{"compound": "free-standing monolayer h-BN with a Stone-Wales defect and one adsorbed Y atom", "system": "at the saddle point for penetration through the sheet", "method": "r2SCAN+rVV10", "remark": "the atom heals the defect", "sheet deformation energy [eV]": 0.35}